Within GGA-PBEsol, ordered Sn0.0625Ge0.125Si0.8125 in #111 is found to have a unit-cell parameter a of 5.527 Å and a c of 11.05 Å.
Within r²SCAN, zinc-blende ZnS in #216 is found to have a unit-cell parameter a of 5.384 Å. Measurements on it find a = 5.409 Å (zincblende, pure end member of linear composition fit).
Within r²SCAN, MgGa6Al in #123 is found to have a unit-cell parameter a of 4.212 Å and a c of 7.894 Å.
A potassium-for-bismuth substitution in rhombohedral bismuth ferrite (1 in 8) was studied in r²SCAN, where its unit-cell parameter a equals 5.543 Å, its c equals 13.88 Å, its average nearest-neighbor distance at the 6-coordinate dopant site equals 2.703 Å and its change in average atomic volume equals -1.169 %.
A (10-11) film of SrZn2 (about 14 Å thick) was studied in GGA-PBEsol, where its unit-cell parameter a equals 4.463 Å, its cell length b equals 11.41 Å, its avg. NN distance r_NN equals 2.782 Å and its thickness between the outermost atoms equals 11.77 Å.
CaI2 in R-3m was studied in r2SCAN+D3(BJ), where its unit-cell parameter a equals 4.477 Å and its c equals 21.11 Å.
Within r²SCAN, Yb9Si14Ge in R3 is found to have a unit-cell parameter a of 11.49 Å and a c of 12.42 Å.
A tin-for-antimony substitution in Bi2Sb2STe5 in #2 (1 in 6) was studied in rVV10, where its unit-cell parameter a equals 4.369 Å, its cell length b equals 7.525 Å, its c equals 10.49 Å, its average nearest-neighbor distance at the 6-coordinate dopant site equals 3.084 Å and its change in average atomic volume equals -0.462 %.
Ru2GaB in #11 was studied in r²SCAN, where its unit-cell parameter a equals 2.952 Å, its cell length b equals 5.954 Å and its c equals 5.574 Å.
Within r²SCAN, a palladium-for-copper substitution (12-fold site) in Cu7Al6 in #166 (1 in 28) is found to have a unit-cell parameter a of 4.903 Å, a c of 25.21 Å, an average nearest-neighbor distance at the 12-coordinate dopant site of 2.645 Å and a change in average atomic volume of 0.742 %.
Within r²SCAN, V3Al in #123 is found to have a unit-cell parameter a of 3.067 Å, a c of 5.848 Å, a crystal density of 5.429 g/cm3, an avg. NN distance r_NN of 2.578 Å and a minimum nearest-neighbour distance of 2.539 Å.
Pd2Ni3GeSi3 in #38 was studied in r²SCAN, where its unit-cell parameter a equals 3.581 Å, its cell length b equals 10.81 Å, its c equals 6.014 Å, its crystal density equals 7.789 g/cm3, its avg. NN distance r_NN equals 2.382 Å and its mean Pd–neighbor distance (5 nearest neighbors) equals 2.520 Å.
A cadmium-for-indium substitution (site 8 of 8) in In8PAs6Sb in #8 (1 in 16) was studied in r²SCAN, where its unit-cell parameter a equals 29.56 Å, its cell length b equals 4.287 Å, its c equals 7.534 Å, its average nearest-neighbor distance at the 4-coordinate dopant site equals 2.623 Å and its change in average atomic volume equals -0.368 %.
A copper-for-platinum substitution (next to 1 Ge, 6 Pt and 3 Si) in ordered Pt2Ge0.2Si0.8 in #12 (5% Cu) was studied in r²SCAN, where its unit-cell parameter a equals 20.60 Å, its cell length b equals 5.557 Å, its c equals 4.119 Å, its average nearest-neighbor distance at the 10-coordinate dopant site equals 2.698 Å and its change in average atomic volume equals -0.325 %.
A rubidium-for-barium substitution in BaAgSeF in #129 (1 in 8) was studied in r²SCAN, where its unit-cell parameter a equals 4.361 Å, its c equals 9.560 Å, its average nearest-neighbor distance at the 4-coordinate dopant site equals 2.794 Å and its change in average atomic volume equals 1.131 %.
Within r²SCAN, a nickel-for-iridium substitution in Mg5IrPd4 in #123 (1 in 4) is found to have a unit-cell parameter a of 3.169 Å, a c of 15.34 Å, an average nearest-neighbor distance at the 8-coordinate dopant site of 2.680 Å and a change in average atomic volume of -0.300 %.
Within r2SCAN+rVV10, a niobium-for-platinum substitution (site 1 of 2) in VPt3S8 in #164 (1 in 9) is found to have a unit-cell parameter a of 3.484 Å, a c of 21.68 Å, an average nearest-neighbor distance at the 6-coordinate dopant site of 2.486 Å and a change in average atomic volume of 2.225 %.
Within r²SCAN, calcium hexafluoroplatinate (CaPtF6) in #148 (remark: doubtful) is found to have a unit-cell parameter a of 5.223 Å. Experimentally, it has a = 5.25, c = 14.78 Å (LiSbF6 type, powder).
Within r2SCAN+D3(BJ), a chlorine-for-sulfur substitution (site 2 of 6) in NbSn4S6Se4 in #156 (1 in 24) is found to have a unit-cell parameter a of 3.674 Å, a c of 30.26 Å, an average nearest-neighbor distance at the 3-coordinate dopant site of 2.732 Å and a change in average atomic volume of 0.455 %.
Within r²SCAN, a strontium-for-lutetium substitution in zircon-type lutetium orthovanadate in #141 (1 in 6) is found to have a unit-cell parameter a of 7.092 Å, a c of 6.268 Å, an average nearest-neighbor distance at the 8-coordinate dopant site of 2.470 Å and a change in average atomic volume of 3.050 %.
A substitutional sulfur atom in lonsdaleite silicon (1 in 36) was studied in r²SCAN, where its unit-cell parameter a equals 3.845 Å, its c equals 6.282 Å, its average nearest-neighbor distance at the 4-coordinate dopant site equals 2.434 Å and its change in average atomic volume equals -0.100 %.
A sodium-for-tungsten substitution in D019 WCo3 (1 in 6) was studied in GGA-PBEsol, where its unit-cell parameter a equals 5.050 Å, its c equals 4.059 Å, its average nearest-neighbor distance at the 12-coordinate dopant site equals 2.567 Å and its change in average atomic volume equals 0.485 %.
A silver-for-palladium substitution (site 1 of 4) in Hf2Pd9Sn in #123 (1 in 18) was studied in r²SCAN, where its unit-cell parameter a equals 4.009 Å, its c equals 11.92 Å, its average nearest-neighbor distance at the 12-coordinate dopant site equals 2.855 Å and its change in average atomic volume equals 0.685 %.
ScTlGeBr6 in #149 was studied in HSE, where its unit-cell parameter a equals 7.106 Å, its c equals 7.335 Å, its crystal density equals 4.149 g/cm3, its avg. NN distance r_NN equals 2.755 Å and its minimum nearest-neighbour distance equals 2.659 Å.